Simulation summary

Task: estimate the HSE06-D3(BJ)//r²SCAN+rVV10 result for the etch step Cl(g) → Cl (on the site's own Si), with the surface's Si-Si and Si-Si (the named bond) parted (the first reaction of Cl• near the Si-Si back bond of (*Si)2SiCl2; once the site has reacted with 1 Cl2) on Si(111), with one Cl on each top Si atom (1.15 nm² cell) (remark: this method missed its lab check on barriers; an adsorbed atom starts beneath the surface; another bond may react more easily; includes the strain of a crowded layer; semilocal DFT tends to lower or remove radicals' barriers).
Answer: intrinsic activation energy (relative to the adsorbed reactant) 0.45 eV

Task: estimate the LAK on r²SCAN geometries result for an O atom (bonded to 2 In and 1 Ga at 1.84 to 2.19 Å) in non-crystalline InGaZnO4 formed by cooling at 3 kelvin per picosecond (defect-free, melt-quenched sample 4) (remark: such values missed their lab check; a learned potential made the glass).
Answer: ¹⁷O quadrupolar coupling constant C_Q 3.97 MHz

Q: What does LC-ωPBE-D3(BJ)/SMD//B3LYP-D4 give for the aqueous cleavage of the Si-C bond of Si(OH)3-C2H5 (a cluster model of a low-k film, as made or after a plasma) by water (competing direct path, no adduct formed, not the lowest path found, 3 extra explicit waters, pure water) (remark: this method missed its lab check)?
A: The Gibbs free energy of activation ΔG‡ at 25 °C for the greatest climb from the reactants or any previously reached minimum is 206.4 kJ mol⁻¹.

Q: What does transition-state theory on rev-vdW-DF2//r²SCAN+rVV10 give for tetrakis(dimethylamido)titanium adsorbed on a full inhibitor layer of butanethiol (bound by BuSH → C4H9S* + ½ H2; 5.7 per nm²), less one molecule per cell, on clean (0001) facet of Ru (1.57 nm² supercell, gas pressure 10 Pa) (remark: not checked against measurements; with estimated vibrations)?
A: The log10 of the equilibrium site occupancy (fraction of sites) by the intact molecule at 250 °C, neglecting reactions is -10.4.

Q: What does HSE06 give for free-standing 2H-MoS2 monolayer with Ba at the Mo site (remark: the same atoms are lower as another defect; such values missed their lab check)?
A: The transition level ε(1+/0) measured from the VBM is 0.31 eV, the transition level ε(1+/0) measured down from the CBM is 1.91 eV, the vacuum-referenced (+1/0) charge transition level is -6.07 eV, the transition level ε(0/1−) measured from the VBM is 1.24 eV, the transition level ε(0/1−) measured down from the CBM is 0.98 eV and the vacuum-referenced (0/-1) charge transition level is -5.13 eV.

Q: What does ωB97X-D3(BJ) give for gaseous Ni(dmap)2⁻ (doublet, anion of: bis(1-dimethylamino-2-propoxo)nickel)?
A: The energy of zero-point vibrations is 9.321 eV.

Task: estimate the r²SCAN ΔSCF on r²SCAN+rVV10 geometries result for an O atom (in CH3O2; bonded to H and C) of reacted HCOOH (turned into CH3O2 (with H from the slab, on Si)) on hydrogen-passivated Si0.5Ge0.5(100)-2×1 surface (one H on each dimer atom) (0.82 nm⁻² coverage) (remark: not checked against measurements; one random arrangement of the alloy; other products may be lower).
Answer: O 1s CLS vs. gaseous HCOOH (O site bonded to H and C) -3.30 eV, initial-state part of the O 1s shift (relative to O bonded to H and C in gaseous HCOOH) -1.20 eV and final-state (screening) part of the O 1s shift (relative to O bonded to H and C in gaseous HCOOH) -2.10 eV

Q: What does r²SCAN+rVV10//rev-vdW-DF2 give for the Mo(CH3NCH2) adsorbate on Mo(111) (remark: the same calculation in rev-vdW-DF2 missed its lab check)?
A: The formation energy ΔEf with respect to solid molybdenum and gaseous CH4, NH3 and H2 is 1.19 eV.

Task: estimate the r²SCAN-D4/SMD//B3LYP-D4 with 12 explicit outer waters result for the aqueous deprotonation step [MoO3(C2H4NO2)(H2O)]⁻ → [MoO3(C2H4NO2)(OH)]²⁻ + H⁺ (ligand, in any protonation state: glycinate) (remark: the same calculation in ωB97M-V/SMD missed its lab check; the method's mean absolute error on like measurements is 2.6 log units).
Answer: acid dissociation constant (pKa) at 25 °C 11.6

Q: What does LAK on r²SCAN+rVV10 geometries give for WS2 (2H polytype, P63/mmc) containing 3.7×10²⁰ V atoms per cm³ on 2% of its W lattice sites (bulk layered structure, periodically repeated neutral impurities, r2SCAN+rVV10 lattice of the pure host, spin-orbit coupling not included) (remark: not checked against measurements)?
A: The doped-to-undoped band velocity ratio at the Fermi surface, corrected for supercell band folding is 0.97, the unfolded-band spectral weight at kF is 86 %, the V character of the band at the Fermi surface is 8.4 % and the projection of the pristine host band onto the atom the dopant replaces, at the Fermi surface is 1.4 %.

Q: What does HSE06 on HSE06+D3(BJ) geometries give for a Hf atom (bonded to 6 O at 1.96 to 2.17 Å; 5.2 Å into the amorphous HfO2 from the interface) in a stack of amorphous HfO2 on monolayer WS2 (remark: one small model of the interface)?
A: The ground-state IAO charge of Hf is 1.50 e.

Task: estimate the PBEsol result for antisite disorder in RhSi in Pnma (long-range order parameter 0.90, where 1 is ordered and 0 random) (remark: a cell changed shape, which a film might not allow).
Answer: typical nearest-neighbour Rh–Rh separation 2.81 Å, typical nearest-neighbor distance from Rh to Si 2.38 Å and typical nearest-neighbour Si–Si separation 2.64 Å

Q: What does r²SCAN+rVV10//rev-vdW-DF2 give for breakdown of BH2N(CH3)2 already adsorbed on tungsten (110) into N(CH3)2* and BH2* (remark: the same calculation in rev-vdW-DF2 missed its lab check; the barrier may be too low, as DFT didn't follow the whole path)?
A: The transition-state energy relative to the adsorbed reactant is 1.18 eV and the TS energy vs. gas-phase reactant is -1.95 eV.

Task: estimate the HSE06 result for missing oxygen atom in amorphous In-Ga-Zn oxide with In, Ga and Zn in the atomic ratio 2:1:3 (O coordination 2 In + 2 Zn, mean of 4 sites, Fermi level at EC, versus ½O2) (remark: a learned potential made the glass; not checked against measurements; some of its traps are shallow in r2SCAN, and may ionise in a larger cell).
Answer: charged-state formation energy (q = 0) 3.25 eV

Q: What does rev-vdW-DF2 give for the intermediate structure of antiparallel bilayer PtSe2 halfway between its AbC-AcB and AbC-BaC states (site order bottom to top, uppercase = anion, symmetric double-gate doping, Tel = 300 K, fixed ions) (remark: not checked against measurements)?
A: The electronic free energy relative to AbC AcB stacking with 3×10¹³ electrons per cm² is 29.37 meV per unit cell.

Task: estimate the ωB97M-V//ωB97X-D3(BJ) result for the gas-phase dissociative ionization e⁻ + CF3CF2CHF2 → CHF2CFCF3⁺ + F + 2 e⁻ (parent molecule: 1,1,1,2,2,3,3-heptafluoropropane).
Answer: thermodynamic energy threshold E_thr at 0 K 14.63 eV

Q: What does ωB97M-V//ωB97X-D3(BJ) give for the gas-phase oxidative addition Rh(C2H4)Cp + H2 → RhH2(C2H4)Cp (remark: this method missed its lab check on transition metals' reaction enthalpies)?
A: The ΔH_rxn at 298 K is -110.3 kJ mol⁻¹, the ΔrG(100 °C, 1 bar) is -64.3 kJ mol⁻¹, the ΔrG(200 °C, 1 bar) is -51.4 kJ mol⁻¹, the ΔrG(300 °C, 1 bar) is -38.3 kJ mol⁻¹ and the ΔrG(400 °C, 1 bar) is -25.2 kJ mol⁻¹.

Q: What does transition-state theory on CCSD(T)//PBE0-D3(BJ) give for the gas-phase reaction CdEt2 → CdHEt + C2H4 (remark: not checked against measurements)?
A: The log10(k∞/s⁻¹) at 200 °C is -10.9, the log10(k∞/s⁻¹) at 300 °C is -6.7 and the log10(k∞/s⁻¹) at 400 °C is -3.7.

Q: What does r²SCAN+rVV10 give for an antipolar o-ZrO2 (201) film (Pbca, freestanding, 3 cation layers thick) (indices in the a, b, c = 10.1, 5.3, 5.1 Å setting, adsorbate-free) (remark: not checked against measurements; the film left that phase as it relaxed, and what it became depends on the search)?
A: The surface excess energy per unit area relative to the parent crystal, averaged over both sides is 1.612 J m⁻², the ΔE_tot w.r.t. the bulk P21/c phase is 1283.7 meV per cation and the magnitude of the vacuum-level offset between the two faces is 0.00 eV.

Q: What does B3LYP-D4/C-PCM give for the third transition state in the aqueous cleavage of the Si-N bond of Si(OSiH3)2(OH)-NHSiH3 (a cluster model of silicon oxynitride) by F⁻ (3 further explicit waters, etchant at 1 mol/L, associative path; at this point: H transfer)?
A: The Si(central)–N(leaving) bond length is 2.045 Å and the imaginary frequency magnitude is 460 cm^-1.

Q: What does ωB97M-V//ωB97X-D3(BJ) give for gaseous AlH(AsH3) (name: (arsine)hydridoaluminium) (remark: not checked against measurements; the neutral has a lower form)?
A: The vertical ionization energy is 7.47 eV, the adiabatic ionization energy is 7.11 eV, the electron affinity (vertical) is 0.10 eV and the AEA (anion rearranges) is 2.02 eV.

Q: What does TASK on r²SCAN+rVV10 geometries give for the short-circuited NbN(111)/wz-Al0.67Sc0.33N(0001)/NbN(111) heterostructure with each electrode terminated by its Nb plane (8 cation layers thick, ordered alloy with minority cations in zigzag chains, rock-salt NbN strained to match the film, abrupt interfaces, single domain) (remark: the same calculation in HSE06 missed its lab check; the electrode is strained by up to 5.0%)?
A: The n-type SBH (polarization away from the interface) is 1.27 eV, the electron Schottky barrier height with polarization pointing toward the interface is 0.63 eV, the hole Schottky barrier height with polarization pointing away from the interface is 2.48 eV and the Schottky barrier for holes ΦBp (P toward the contact) is 3.13 eV.

Task: estimate the r²SCAN-D4//PBE0-D3(BJ) result for the gas-phase reaction GeCl3(acac) → GeCl3 + acac (acac: acetylacetonato) (remark: not checked against measurements).
Answer: bond strength as the dissociation enthalpy at T = 298 K 276.3 kJ mol⁻¹

Task: estimate the PBEsol on HSE06 geometries result for Cr at the Si position (Cr_Si) in 4H-silicon carbide (4H polytype, charge -2, spin 2, on the quasi-cubic site of Si, about C3v symmetry, nucleus: Si with 4 C at 1.81 to 1.90 Å, 3.08 Å from the atom with the most spin, mean of 6 alike) (remark: the isotropic part lacks core polarization).
Answer: Fermi-contact hyperfine coupling a for silicon-29 -12.7 MHz and silicon-29 dipolar hyperfine coupling constant (A∥ − A_iso)/2 -0.41 MHz

Task: estimate the PBEsol ΔSCF on r²SCAN+rVV10 geometries result for a Si atom (bonded to 2 Cl, and to 2 Ni of the surface) of intact adsorbed SiH2Cl2 on clean (110)-oriented NiAl surface (1.08 nm⁻² coverage) (remark: not checked against measurements; partly dissociated, with a bond stretched by over 18%).
Answer: binding-energy shift ΔEB of the Si 2p3/2 level from that of Si bound to 2 H and 2 Cl in gaseous SiH2Cl2 after addition of the adsorbate-free surface's work function φ -2.52 eV

Q: What does scalar-relativistic ωB97M-V give for an isolated neutral Ar–Se atom pair (lowest state found, E(AB) − E(A) − E(B)) (remark: not checked against measurements)?
A: The interaction energy at a separation of 1.8 Å is 4.239 eV, the interaction energy at a separation of 2 Å is 2.172 eV, the interaction energy at a separation of 2.2 Å is 1.391 eV, the interaction energy at a separation of 2.4 Å is 1.087 eV, the interaction energy at a separation of 2.6 Å is 0.533 eV and the interaction energy at a separation of 2.8 Å is 0.244 eV.

Q: What does r²SCAN give for a defect pair of Ta at the Hf position and interstitial H (Ta_Hf–H_i) in monoclinic hafnium oxide (charge 0, C1 symmetry, local vibrational mode: the 3rd highest of 3)?
A: The harm. freq. is 1021 cm^-1 and the harmonic vibrational wavenumber after ¹⁶O → ¹⁸O isotopic substitution of one O atom near the defect is 1018 cm^-1.

Q: What does scalar-relativistic r²SCAN give for an isolated pair of neutral S and Hf atoms (lowest electronic state found)?
A: The energy separation of the two lowest-lying electronic configurations found at an internuclear distance of 0.25 Å is 0.05 eV, the energy separation of the two lowest-lying electronic configurations found at an internuclear distance of 0.9 Å is 0.40 eV, the energy separation of the two lowest-lying electronic configurations found at an internuclear distance of 1 Å is 0.05 eV, the energy separation of the two lowest-lying electronic configurations found at an internuclear distance of 1.1 Å is 0.65 eV, the energy separation of the two lowest-lying electronic configurations found at an internuclear distance of 1.2 Å is 0.12 eV and the energy separation of the two lowest-lying electronic configurations found at an internuclear distance of 1.3 Å is 0.04 eV.

Task: estimate the ωB97M-V//ωB97X-D3(BJ) result for the gas-phase dissociative electron attachment e⁻ + SiHMe → SiMe⁻ + H (remark: not checked against measurements).
Answer: thermodynamic energy threshold E_thr at 0 K 2.56 eV

Task: estimate the HSE06 on r²SCAN geometries result for an O atom (bonded to 1 In and 2 Ga at 1.83 to 2.12 Å) in amorphous In-Ga oxide (In:Ga = 1:1) (defect-free, quenched sample 4) (remark: such values missed their lab check; a learned potential made the glass).
Answer: ¹⁷O quadrupolar coupling constant C_Q 6.32 MHz

Task: estimate the optB86b-vdW on r²SCAN geometries result for Ru solute in hexagonal hafnium diboride (HfB2) in No. 191 (chemical-potential range limited by precipitation of the pure elements or by vacancies forming spontaneously, without other compounds as competing phases) (remark: the same calculation in r2SCAN missed its lab check; may not be converged with the cell's size; this route is in doubt).
Answer: activation energy for Hf-vacancy-mediated diffusion at equilibrium under Hf-rich conditions, referenced to the most stable site 9.57 eV and Q (V_Hf mechanism, equilibrium, B-rich, from the most stable site) 6.44 eV

Q: What does r²SCAN+rVV10 give for ZrO2:Ba (Pca2₁, 3.12% cation-site substitution, 1.56% of O sites vacant for charge balance) (zero stress, one Zr31BaO63 SQS supercell, coherent switching, oxygen moving across the cation planes, Pbcm pathway) (remark: this method missed its lab check; real films switch at far lower fields)?
A: The ideal coercive field from the steepest point of the switching energy profile, forward is 14.1 MV/cm and the theoretical intrinsic coercivity from the steepest slope of the polarization-reversal path, backward is 14.1 MV/cm.